F<sub>4</sub>FeLi (No. 82) by r2SCAN+U → E<sub>f</sub> -2.67 eV atom⁻¹
Ba<sub>2</sub>CaGe<sub>2</sub>O<sub>7</sub> (No. 113) by r2SCANh → E<sub>f</sub> -2.64 eV atom⁻¹
LuAuSn (F-43m) by r2SCAN+rVV10 → E<sub>f</sub> -0.89 eV atom⁻¹
ThSe<sub>2</sub> (thorium(IV) selenide) (No. 189) by r2SCAN+rVV10 → E<sub>f</sub> -2.03 eV atom⁻¹
Ba<sub>2</sub>CdPb (No. 225) by r2SCAN+rVV10 → E<sub>f</sub> -0.61 eV atom⁻¹
BiNa<sub>2</sub>Pt (No. 216) by HSE → E<sub>f</sub> -0.30 eV atom⁻¹
Pb3La2Br12 (P-3) by GGA-PBE → E<sub>f</sub> -1.41 eV atom⁻¹
Ca<sub>2</sub>Ni<sub>17</sub> (No. 166) by r²SCAN → E<sub>f</sub> -0.04 eV atom⁻¹
Be<sub>2</sub>H<sub>7</sub>La (No. 92) by r²SCAN → E<sub>f</sub> -0.22 eV atom⁻¹
KSbF<sub>6</sub> (potassium antimony hexafluoride) (No. 63) by GGA-PBE → E<sub>f</sub> -2.53 eV atom⁻¹
Ac<sub>2</sub>CuKSe<sub>4</sub> (No. 122) by r2SCAN+rVV10 → E<sub>f</sub> -1.80 eV atom⁻¹
Be<sub>4</sub>Se<sub>5</sub>Zn (No. 82) by r²SCAN → E<sub>f</sub> -0.91 eV atom⁻¹